DFT results

- ZnInGaO4 [R3m], Mg on Zn's site, ordered model, neutral, 1e20 defects/cm³, 300 K, relaxation-time approximation: r2SCAN + T-matrix and Boltzmann transport (remark: this method missed its lab check; the real, disordered material conducts heat much less well) phonon frequency (below which 50% of the heat is carried) 1.7 THz, phonon mean free path (below which 50% of the heat is carried) 210 nm
- PtF5 (platinum pentafluoride) [P2_1/c, no. 14]: rev-vdW-DF2 (remark: not checked against measurements; open d shells are described poorly without a U) harmonic enthalpy of formation at 298 K (from solid Pt and F2 gas at 1 bar) -1.205 eV/atom
- Pd adsorbed on free-standing monolayer 1T-SnS2: r2SCAN+rVV10 (remark: such values missed their lab check) transition level above valence band (+2/+1) -0.09 eV, transition level below conduction band (+2/+1) 2.04 eV, transition level relative to the vacuum level (+2/+1) -7.20 eV, transition level above valence band (+1/0) 0.60 eV, transition level below conduction band (+1/0) 1.35 eV, transition level relative to the vacuum level (+1/0) -6.51 eV
- the reaction Co(tmeda)Cl* + Al(CH3)3Cl* → Co(tmeda)(CH3)Cl* + Al(CH3)2Cl* on Al/Co-terminated CoAl(110), tmeda: tetramethylethylenediamine: harmonic transition-state theory on r2SCAN+rVV10//rev-vdW-DF2 (remark: the same calculation in rev-vdW-DF2 missed its lab check on barriers; the energy of spin polarization is rev-vdW-DF2's; may be too high, as its change with spin is borrowed; a lower minimum lies just before the saddle; only an estimate, as no saddle converged; the slab's lower magnetic state isn't used) log10 of the forward rate constant in s⁻¹ (200 °C, per site at unit coverages) 5.1, log10 of the forward rate constant in s⁻¹ (300 °C, per site at unit coverages) 6.1, log10 of the forward rate constant in s⁻¹ (400 °C, per site at unit coverages) 6.8